{"formula": "HfTiMnNi", "sg": "P4mm", "case": "on the lattice of HfTiMnRh", "xc": "MS-PBEl", "density of electronic states g(E) within roughly 0.2 eV on either side of the Fermi level [states/eV per atom]": 0.672, "average Fermi velocity [10⁵ m/s]": 3.511}
{"formula": "YScSe2", "sg": "R3m, rhombohedral", "xc": "HISS", "density of electronic states g(E) within roughly 0.2 eV on either side of the Fermi level [states/eV per atom]": 0.182, "average Fermi velocity [10⁵ m/s]": 3.060}
{"formula": "MgZrFe4", "sg": "F-43m, cubic", "xc": "HSE06", "density of electronic states g(E) within roughly 0.2 eV on either side of the Fermi level [states/eV per atom]": 0.485, "spin polarisation in the vicinity of the Fermi level [%]": -4.57, "largest local spin magnetic moment μ_spin [Bohr magnetons]": 3.012}
{"formula": "RuPdZnGa", "sg": "F-43m, cubic", "xc": "WC", "density of electronic states g(E) within roughly 0.2 eV on either side of the Fermi level [states/eV per atom]": 0.348, "average Fermi velocity [10⁵ m/s]": 6.206}
{"formula": "ZrNbMo2Ge2", "sg": "P4mm, tetragonal", "xc": "PBEsol", "density of electronic states g(E) within roughly 0.2 eV on either side of the Fermi level [states/eV per atom]": 0.643, "orientationally averaged unscreened plasma frequency [eV]": 4.449, "intraband plasma energy for polarisation parallel to the basal plane [eV]": 5.012, "ω_p ∥ c [eV]": 3.021, "mean ρ_0 × λ over crystal directions [10⁻¹⁶ Ω m²]": 11.57, "bulk resistivity × MFP, basal plane [10⁻¹⁶ Ω m²]": 9.617}
{"formula": "CaF2-type nickel disilicide", "case": "+0.75% isotropic strain within the (110) plane", "xc": "HSE06", "density of electronic states g(E) within roughly 0.2 eV on either side of the Fermi level [states/eV per atom]": 0.239, "average Fermi velocity [10⁵ m/s]": 7.589, "total energy per atom referenced to zero strain [meV per atom]": 1.129, "average in-plane stress (tensile positive) [GPa]": 2.022}
{"formula": "SrPdAs", "sg": "P63/mmc", "xc": "PBEsol", "density of electronic states g(E) within roughly 0.2 eV on either side of the Fermi level [states/eV per atom]": 0.712, "orientationally averaged unscreened plasma frequency [eV]": 4.632, "intraband plasma energy for polarisation parallel to the basal plane [eV]": 5.585, "ω_p ∥ c [eV]": 1.408, "mean ρ_0 × λ over crystal directions [10⁻¹⁶ Ω m²]": 15.06, "bulk resistivity × MFP, basal plane [10⁻¹⁶ Ω m²]": 11.12}
{"formula": "LaTi2SnC", "sg": "P4/mmm, tetragonal", "xc": "r²SCAN+SOC", "remark": "doubtful: the cells may be in different spin or electronic states, so their differences needn't come from the stated change", "density of electronic states g(E) within roughly 0.2 eV on either side of the Fermi level [states/eV per atom]": 0.666}
{"formula": "LaRhAsF", "sg": "P4/nmm, tetragonal", "xc": "vdW-DF3-opt2", "density of electronic states g(E) within roughly 0.2 eV on either side of the Fermi level [states/eV per atom]": 0.470}
{"formula": "TiW2TaSi4", "sg": "Pmm2, orthorhombic", "xc": "PBEsol", "remark": "doubtful", "density of electronic states g(E) within roughly 0.2 eV on either side of the Fermi level [states/eV per atom]": 0.395}
{"formula": "BaSrZrNbO6", "sg": "F-43m, cubic", "xc": "OFR2", "density of electronic states g(E) within roughly 0.2 eV on either side of the Fermi level [states/eV per atom]": 0.216}
{"formula": "BaSi2", "sg": "I41/amd", "xc": "WC", "density of electronic states g(E) within roughly 0.2 eV on either side of the Fermi level [states/eV per atom]": 0.305}
{"formula": "MoAs", "sg": "P-6m2", "case": "-3% uniaxial strain along [0001], other dimensions held", "xc": "rSCAN", "density of electronic states g(E) within roughly 0.2 eV on either side of the Fermi level [states/eV per atom]": 0.456, "average Fermi velocity [10⁵ m/s]": 5.374, "total energy per atom referenced to zero strain [meV per atom]": 20.54, "σ_uniaxial (tensile > 0) [GPa]": -13.98}
{"formula": "Sc2CdSi2", "sg": "P4/mbm, tetragonal", "xc": "SCAN", "density of electronic states g(E) within roughly 0.2 eV on either side of the Fermi level [states/eV per atom]": 0.321}
{"formula": "PtCuGa4", "sg": "P4/mmm", "xc": "PBEsol", "density of electronic states g(E) within roughly 0.2 eV on either side of the Fermi level [states/eV per atom]": 0.315, "Voigt–Reuss–Hill shear modulus [GPa]": 25.14, "Young's modulus (Voigt–Reuss–Hill average) [GPa]": 70.03, "C11 [GPa]": 139.0, "C12 [GPa]": 82.97, "C13 [GPa]": 98.57}
{"formula": "Ti2ZrNi", "sg": "P4/mmm", "xc": "rVV10", "density of electronic states g(E) within roughly 0.2 eV on either side of the Fermi level [states/eV per atom]": 1.020, "average Fermi velocity [10⁵ m/s]": 2.602}
{"formula": "NiCuIn", "sg": "Amm2, orthorhombic", "xc": "HSE06", "density of electronic states g(E) within roughly 0.2 eV on either side of the Fermi level [states/eV per atom]": 0.330, "Voigt–Reuss–Hill shear modulus [GPa]": 43.52, "Young's modulus (Voigt–Reuss–Hill average) [GPa]": 114.1, "polycrystalline Poisson's ratio ν (Hill average)": 0.310, "longitudinal wave speed c_L in a polycrystal [km s⁻¹]": 4.434, "S-wave velocity of the polycrystalline material [km s⁻¹]": 2.325}
{"formula": "Ti3Ir2NiInAl2", "sg": "Amm2", "xc": "r²SCAN", "density of electronic states g(E) within roughly 0.2 eV on either side of the Fermi level [states/eV per atom]": 0.239}
{"formula": "ordered NbW0.5Mo0.5", "sg": "C2/m, monoclinic", "xc": "r²SCAN", "density of electronic states g(E) within roughly 0.2 eV on either side of the Fermi level [states/eV per atom]": 0.645, "average Fermi velocity [10⁵ m/s]": 7.020, "orientationally averaged unscreened plasma frequency [eV]": 8.019, "mean ρ_0 × λ over crystal directions [10⁻¹⁶ Ω m²]": 6.717}
{"formula": "Ga3AsSb2", "sg": "P3m1", "xc": "HSE06", "density of electronic states g(E) within roughly 0.2 eV on either side of the Fermi level [states/eV per atom]": 0.018}
{"formula": "Ta2WNb2", "sg": "I4mm", "xc": "PBEsol", "density of electronic states g(E) within roughly 0.2 eV on either side of the Fermi level [states/eV per atom]": 1.113, "Voigt–Reuss–Hill shear modulus [GPa]": 52.06, "Young's modulus (Voigt–Reuss–Hill average) [GPa]": 144.5, "C11 [GPa]": 305.2, "C12 [GPa]": 175.0, "C13 [GPa]": 168.3}
{"formula": "Mo2PdSi3", "sg": "Amm2, orthorhombic", "xc": "PBEsol", "density of electronic states g(E) within roughly 0.2 eV on either side of the Fermi level [states/eV per atom]": 0.760}
{"formula": "TcNiPdSe6", "sg": "P312, trigonal", "xc": "rVV10", "density of electronic states g(E) within roughly 0.2 eV on either side of the Fermi level [states/eV per atom]": 0.674, "spin polarisation in the vicinity of the Fermi level [%]": -27.46, "largest local spin magnetic moment μ_spin [Bohr magnetons]": 1.526}
{"formula": "MoSi2-type Ti2Zn", "sg": "I4/mmm, tetragonal", "xc": "PBEsol", "density of electronic states g(E) within roughly 0.2 eV on either side of the Fermi level [states/eV per atom]": 1.000, "average Fermi velocity [10⁵ m/s]": 2.752, "orientationally averaged unscreened plasma frequency [eV]": 3.995, "intraband plasma energy for polarisation parallel to the basal plane [eV]": 4.043, "ω_p ∥ c [eV]": 3.899, "mean ρ_0 × λ over crystal directions [10⁻¹⁶ Ω m²]": 9.803}
{"formula": "MgYCuZn", "sg": "F-43m", "xc": "vdW-DF3-opt1", "density of electronic states g(E) within roughly 0.2 eV on either side of the Fermi level [states/eV per atom]": 0.538, "average Fermi velocity [10⁵ m/s]": 5.223}
{"formula": "MnFeSn2", "sg": "Fm-3m, cubic", "xc": "HSE12s", "density of electronic states g(E) within roughly 0.2 eV on either side of the Fermi level [states/eV per atom]": 0.408, "spin polarisation in the vicinity of the Fermi level [%]": -13.36, "largest local spin magnetic moment μ_spin [Bohr magnetons]": 4.676}
{"formula": "CrZrWN3", "sg": "P3m1, trigonal", "xc": "optB88-vdW", "density of electronic states g(E) within roughly 0.2 eV on either side of the Fermi level [states/eV per atom]": 0.488}
{"formula": "MgAuZn2Se4", "sg": "I-42m", "xc": "PBEsol", "density of electronic states g(E) within roughly 0.2 eV on either side of the Fermi level [states/eV per atom]": 0.582}
{"formula": "NiAs-type AlP", "sg": "P63/mmc", "case": "at 4 GPa", "xc": "r²SCAN", "density of electronic states g(E) within roughly 0.2 eV on either side of the Fermi level [states/eV per atom]": 0.117}
{"formula": "Nb3Pd2", "sg": "I4/mmm", "case": "+1.5% biaxial strain in the (001) plane", "xc": "AM05", "density of electronic states g(E) within roughly 0.2 eV on either side of the Fermi level [states/eV per atom]": 0.826}
{"formula": "MgMn2P2", "sg": "P-3m1", "xc": "HSEsol", "density of electronic states g(E) within roughly 0.2 eV on either side of the Fermi level [states/eV per atom]": 0.089, "spin polarisation in the vicinity of the Fermi level [%]": -15.47, "largest local spin magnetic moment μ_spin [Bohr magnetons]": 4.458}
{"formula": "La2Ag2O5", "sg": "C2/m, monoclinic", "xc": "MS0", "density of electronic states g(E) within roughly 0.2 eV on either side of the Fermi level [states/eV per atom]": 0.260}